{"compound": "Zr2IrGe2", "space_group": "P4/mbm", "method": "r2SCAN", "absolute value of eQV_zz/h at the iridium nucleus [MHz]": 274, "max. NQR freq. (Ir) [MHz]": 137, "germanium electric field gradient (EFG) asymmetry parameter": 0.09}